Calculated properties

otherwise H-covered Si(001)-2×1, reaction Ge2H6(g) → Ge2H5* + H* (dissociative adsorption) at the two atoms of one dimer (bare Si and bare Si), 2.36 nm² cell by transition-state theory on rev-vdW-DF2//r2SCAN+rVV10 (remark: r2SCAN+rVV10 missed its lab check on barriers) -> log10 of the reaction rate per free site in s⁻¹ from the gas at 1 Torr and 400 °C 2.6, log10 of the reaction rate per free site in s⁻¹ from the gas at 1 Torr and 600 °C 2.4, log10 of the reaction rate per free site in s⁻¹ from the gas at 1 Torr and 800 °C 2.3, log10 of the reaction rate per free site in s⁻¹ from the gas at 1 Torr and 1000 °C 2.2, log10 of the rate coefficient in s⁻¹ for crossing the barrier out of the adsorbed state at 400 °C 10.6, log10 of the rate coefficient in s⁻¹ for crossing the barrier out of the adsorbed state at 600 °C 11.0
α-cristobalite SiO2(101) with 4.9 F per nm², etch step (*O)2SiF2 + HCl(g) → (*O)SiClF2 + *OH (HCl breaking the Si-O back bond; once the site has reacted with 1 HF), 1.63 nm² cell by transition-state theory on HSE06-D3(BJ)//r2SCAN+rVV10 (remark: r2SCAN+rVV10 missed its lab check on barriers) -> log10 of the reaction rate per free site in s⁻¹ from the gas phase at 1 Torr and 25 °C -19.1, log10 of the reaction rate per free site in s⁻¹ from the gas phase at 1 Torr and 250 °C -9.9, log10 of the reaction rate per free site in s⁻¹ from the gas phase at 1 Torr and 600 °C -5.0, common logarithm of the rate coefficient in s⁻¹ for crossing the barrier from the adsorbed state at 25 °C -13.4, common logarithm of the rate coefficient in s⁻¹ for crossing the barrier from the adsorbed state at 250 °C -3.2
(0001) surface of β-Si₃N₄ terminated by NH₂ (6.0 nm⁻²) and NH (6.0 nm⁻²), etch step (*N)2(*NH)SiBr + HF(g) → (*N)2(*NH)SiF + HBr(g) (HF replacing Br), 1.50 nm² cell by transition-state theory on HSE06-D3(BJ)//r2SCAN+rVV10 (remark: r2SCAN+rVV10 missed its lab check on barriers) -> log10 of the reaction rate per free site in s⁻¹ from the gas phase at 1 Torr and 250 °C -5.7, log10 of the reaction rate per free site in s⁻¹ from the gas phase at 1 Torr and 600 °C -2.0, common logarithm of the rate coefficient in s⁻¹ for crossing the barrier from the adsorbed state at 25 °C -13.4, common logarithm of the rate coefficient in s⁻¹ for crossing the barrier from the adsorbed state at 250 °C -1.8, common logarithm of the rate coefficient in s⁻¹ for crossing the barrier from the adsorbed state at 600 °C 4.4
F-terminated Si₀.₅Ge₀.₅(100)-(2×1) surface with one F per dimer atom, etch step (*Ge)2GeF2 + HF(g) → (*Ge)GeF3 + *GeH (HF breaking the Ge-Ge back bond; once the site has reacted with 1 F2), 1.22 nm² cell by transition-state theory on rev-vdW-DF2//r2SCAN+rVV10 (remark: r2SCAN+rVV10 missed its lab check on barriers; one random arrangement of the alloy) -> log10 of the reaction rate per free site (s⁻¹) from the gas at 1 Torr and 25 °C -18.0, log10 of the reaction rate per free site (s⁻¹) from the gas at 1 Torr and 250 °C -9.0, log10 of the reaction rate per free site (s⁻¹) from the gas at 1 Torr and 600 °C -4.1, log10 of the unimolecular rate constant in s⁻¹ at 25 °C, adsorbed state to transition state -15.2, log10 of the unimolecular rate constant in s⁻¹ at 250 °C, adsorbed state to transition state -3.2, log10 of the unimolecular rate constant in s⁻¹ at 600 °C, adsorbed state to transition state 3.1
amorphous HfO2 with 6.7 F per nm², ligand transfer F* + HCl → Cl* + HF, which hands Cl to a top Hf atom (originally bonded to 5 F and 1 O), 1.19 nm² cell by transition-state theory on rev-vdW-DF2//r2SCAN+rVV10 (remark: r2SCAN+rVV10 missed its lab check on barriers; a lower path may exist; one patch of a glass that a learned potential made; the barrier may be largely the molecule's release from another site; the products lie above the transition state; the surface is metastable, as it has a lower form) -> log10 of the reaction rate per free site (s⁻¹) from the gas at 1 Torr and 150 °C 1.8, log10 of the reaction rate per free site (s⁻¹) from the gas at 1 Torr and 250 °C 1.9, log10 of the reaction rate per free site (s⁻¹) from the gas at 1 Torr and 350 °C 2.0
Br/Ge(100)-(2×1) with Br-Ge-Ge-Br dimers, etch step (*Ge)2GeBr2 + HBr(g) → (*Ge)GeBr3 + *GeH (HBr breaking the Ge-Ge back bond; once the site has reacted with 1 Br2), 1.28 nm² cell by transition-state theory on r2SCAN+rVV10 (remark: this method missed its lab check on barriers; includes the strain of a crowded layer; one ligand starts as a bridge to another atom; other bonds change too) -> log10 of the reaction rate per free site in s⁻¹ from the gas phase at 1 Torr and 25 °C -29.4, log10 of the reaction rate per free site in s⁻¹ from the gas phase at 1 Torr and 250 °C -15.7, log10 of the reaction rate per free site in s⁻¹ from the gas phase at 1 Torr and 600 °C -8.3, common logarithm of the rate coefficient in s⁻¹ for crossing the barrier from the adsorbed state at 25 °C -23.2, common logarithm of the rate coefficient in s⁻¹ for crossing the barrier from the adsorbed state at 250 °C -8.4
H-terminated 4H-SiC(000-1) (except at the reaction site), reaction H(g) + F* → HF(g) (abstraction by a radical) at a surface C atom, a neighbouring C bears H, 0.98 nm² cell by transition-state theory on r2SCAN+rVV10 (remark: this method missed its lab check on barriers) -> log10 of the reaction rate per free site (s⁻¹) from the gas phase at 1 Torr and 1100 °C 4.7, log10 of the reaction rate per free site (s⁻¹) from the gas phase at 1 Torr and 1350 °C 5.0, log10 of the reaction rate per free site (s⁻¹) from the gas phase at 1 Torr and 1600 °C 5.2
pristine GaP(110), reaction SiH4(g) → SiH3* + H* (dissociative adsorption; SiH3 goes to the P atom and H to the Ga atom) at two bonded surface atoms (bare Ga and bare P), 1.25 nm² cell by transition-state theory on rev-vdW-DF2//r2SCAN+rVV10 (remark: r2SCAN+rVV10 missed its lab check on barriers) -> log10 of the reaction rate per free site (s⁻¹) from the gas phase at 1 Torr and 400 °C -3.9, log10 of the reaction rate per free site (s⁻¹) from the gas phase at 1 Torr and 550 °C -2.8, log10 of the reaction rate per free site (s⁻¹) from the gas phase at 1 Torr and 700 °C -1.9, common logarithm of the rate coefficient in s⁻¹ for reaction from the adsorbed state at T = 400 °C 3.0, common logarithm of the rate coefficient in s⁻¹ for reaction from the adsorbed state at T = 550 °C 4.5, common logarithm of the rate coefficient in s⁻¹ for reaction from the adsorbed state at T = 700 °C 5.5